Computed values

Sc3ZrN (Pm-3m); r²SCAN; mass density: 4.17 g cm⁻³; formation energy with respect to competing phases: 202 meV/atom; atomization energy per atom: 5.20 eV atom⁻¹; density of states at the Fermi level: 0.42 per eV per atom
Li2Zn2GaAlAs4 (I-42m); r²SCAN; mass density: 4.61 g cm⁻³; formation energy with respect to competing phases: 39 meV/atom; atomization energy per atom: 2.95 eV atom⁻¹